DFT results

| Crystal | Space group | System | expt. | Method | Formation energy from the elements [eV per atom] |
|---|---|---|---|---|---|
| WSiO5 | C2/c | - | - | r2SCAN | -2.55 |
| In4AuCu3Te8 | P1 | - | - | r2SCAN+rVV10 | -0.31 |
| Ru2W | I41/amd | - | - | r2SCAN | 0.01 |
| GaLiPo2 | I-42d | - | - | r2SCAN | -0.53 |
| Sn8PdSr7F48 | Fm-3m | - | - | r2SCAN0 | -3.26 |
| ZnMn2C | P63/mmc | - | - | r2SCAN | -0.08 |
| AuAgTe | C2/m | - | - | r2SCAN+rVV10 | -0.06 |
| Li2PoBr6 | P-31m | - | - | r2SCAN+rVV10 | -1.09 |
| K3AsS3 | P213 | - | - | r2SCAN | -1.13 |
| AgMo26 | Im-3m | nonmagnetic calculation | - | r2SCAN | 0.08 |
| Zr4MgCa23O32 | Cmmm | - | - | r2SCAN0 | -3.32 |
| Ba2AuInO4 | P4/mmm | - | - | r2SCAN+rVV10 | -2.15 |
| Ru3Ba6O14 | P3 | - | - | r2SCAN | -2.13 |
| W4Gd2O15 | P21/c | - | - | r2SCAN | -2.71 |
| Y3SiN2 | P63/mmc | - | - | PBEsol | -1.41 |
| B1-MoN | - | nonmagnetic calculation | MoN (phase not stated): formation enthalpy -17 kcal/mol | r2SCAN | -0.08 |
| Sn2GaMg6 | Immm | - | - | r2SCAN | -0.20 |
| CuGePS | R3m | - | - | r2SCAN | -0.29 |
| Li4Ni3Sn5O16 | P1 | - | - | r2SCAN+U | -1.80 |
| Bi8Ag7LiK8Cl40 | C2 | - | - | HSEsol | -1.25 |
| Bi2Sr2S5 | Pnma | - | - | r2SCAN+rVV10 | -1.35 |
| ReV3In12O28 | Imm2 | - | - | r2SCANh | -1.94 |
| In2Zn5S8 | I-4m2 | - | - | r2SCAN | -0.88 |
| SnZnSbAs | Cc | - | - | r2SCANh | -0.19 |